Computed values

formula, system, functional, remark, "reaction energy per H for filling the vacancy from H2 gas (negative = favorable), charge state 0 when empty and +1 when filled, Fermi level at the CBM [eV]", "reaction energy per H for filling the vacancy from H2 gas (negative = favorable), charge state +2 when empty and +1 when filled, Fermi level at the CBM [eV]"
V_OH defect (one H inside an O vacancy) in a-In-Sn-Zn-O with In:Sn:Zn = 4:1:1, site-averaged, r2SCAN, a learned potential made the glass; not checked against measurements, -0.72, 0.28
H_O in a-SnZnO (Sn:Zn = 1:2), site-averaged, HSE06, a learned potential made the glass; not checked against measurements, -0.04, -0.72